Computed values

Within r²SCAN+rVV10, hexagonal CdTe in P6422 is found to have a formation energy of -0.45 eV/atom. As measured, CdTe (F-43m) has a formation enthalpy of -92.5 kJ/mol (single crystal, 298 K).

Within DFT-HSE06, K4BaSrO4 in P-3m1 is found to have a theoretical least direct gap of 3.57 eV and a theoretical band gap with spin-orbit coupling of 3.26 eV.

the hexagonal YHfRe3Os(20-21) surface in P63mc was studied in DFT-r2SCAN, where its surface energy equals 2.71 J/m2.

Within DFT-PBEsol, BeGaAlO4 in Pnma is found to have a volume of 8.6 Å³/atom.

Within DFT-PBEsol, the rhombohedral BaCu2Ga(0001) surface in R-3m is found to have a work function of 1.88 eV.

Zr2O3I2 in C2/m was studied in DFT-HSE06, where its theoretical least direct gap equals 2.53 eV and its theoretical band gap with spin-orbit coupling equals 2.13 eV.

Within DFT-r2SCAN, orthorhombic MgSi2O5 in Pbcn is found to have an electronic permittivity of 2.50, a lowest optical vibration at Γ of 90 cm⁻¹ and a highest vibration at Γ, with the longitudinal shift of 1244 cm⁻¹.

Within r²SCAN+U, tetragonal La2MnO4 in P42/ncm is found to have a largest atomic moment of 4.02 μB, a magnetisation of 0.00 T and a lead of parallel spins over the best other order of -63 meV per magnetic atom.

Within DFT-r2SCAN, monoclinic Al12Hf35N25 in C2/m is found to have a volume of 13.7 Å³/atom.

Within DFT-r2SCAN, monoclinic Na3GaO3 in C2/m is found to have a density of 3.31 g/cm³ and a cohesive energy of 3.87 eV/atom.

Within r²SCAN+U, hexagonal RbVF4 in P-62m is found to have a formation energy of -3.19 eV/atom.

Within DFT-r2SCAN, the orthorhombic YInAl2O6(010) surface in Pmn21 is found to have a surface energy of 1.53 J/m2.